Calculated properties

Within r²SCAN, CoAuO2 [R-3m] is found to have a mass per unit volume of 10.92 g cm⁻³, a formation energy with respect to competing phases of -69 meV per atom and a cohesive energy Ec of 4.38 eV/atom.

Pd2As3P [R-3] was studied in r²SCAN, where its mass per unit volume equals 7.35 g cm⁻³, its formation energy with respect to competing phases equals 38 meV per atom, its cohesive energy Ec equals 3.71 eV/atom and its density of states at the Fermi level equals 0.11 per eV per atom.

Within r2SCAN+rVV10, Mg2BaI6 (10-12) [P-31m] is found to have a surface energy of 0.1 J/m^2.

Within r²SCAN, Pt4UTh [P4/nmm] is found to have a mass per unit volume of 16.98 g cm⁻³, a formation energy with respect to competing phases of 5 meV per atom, a cohesive energy Ec of 6.83 eV/atom and a density of states at the Fermi level of 0.37 per eV per atom.

Ru4LaCsP4 (001) [P4/mmm] (same orientation, cut at a different position) was studied in PBE, where its surface energy equals 0.5 J/m^2.

Within r²SCAN, LuUSi [P4/nmm] is found to have a magnetic moment of 0.2 μB per atom.

Tl2TeI6 [P21/c] was studied in r2SCAN+rVV10, where its ΔHf equals -0.4 eV/atom.

Within r2SCAN, 10^19.8 cm⁻³ Ta-doped WS2 from growth at 650 °C and anion share 0.3 (remark: in holes, at the solubility limit) is found to have a log10 of the maximum achievable doping in cm⁻³ of 20.48.

Within r²SCAN, ZnCaOSe [P63mc] (face: (1 0 4)) is found to have a weighted surface energy γ̄ (Wulff shape) of 0.66 J/m^2 and an equilibrium crystal shape (ECS) flatness of 1.

Within r²SCAN, GaCoGe [P4/nmm] is found to have a calculated band gap of 0.0 eV.

Within r²SCAN, Co2ThGe2 [I4/mmm] is found to have an average volume per atom of 17 Å³/atom.

Ni4SmNdSi4 [P4/mmm] was studied in r²SCAN (remark: 4f moments left out), where its magnetic moment equals 0.0 μB per atom.